amorphous SiO2 with 4.1 OH per nm², reaction O-H* + MoCp2H2 → O-MoH(C5H5)2* + H2 (MoCp2H2 = bis(cyclopentadienyl)dihydridomolybdenum) at a full inhibitor layer of (dimethylamino)trimethylsilane (bound by SiMe3(NMe2) + H* → SiC3H9* + C2H7N; 2.8 per nm²), 1.45 nm² cell by optB88-vdW//r2SCAN+rVV10 (remark: not checked against measurements; from a constrained structure, not a true saddle; one patch of a glass that a learned potential made; the slab has a lower form) -> energy of the transition state with respect to the separated reactants 2.78 eV, activation barrier from the adsorbed state 3.57 eV, change in transition-state energy due to the inhibitor (inhibited − uninhibited, most favorable site on each) 2.95 eV